Calculated properties

formula  space group  case  theory  result
AlInO3  Pm-3m  -  LAK  average volume per atom 10.0 Å3/atom
Si2CGe  I-42d  +1% biaxial strain in the (001) plane  PBEsol  calculated min. direct gap 0.243 eV
Pd3PtSi4  Pm  -  PBE  average distance from the Pd site to its 10 nearest neighbors 2.685 angstrom
ordered TiS1.5Te0.5  P3m1  -  PBE+D3(BJ)  N(E) within ~0.2 eV of E_F 0.639 states/eV per atom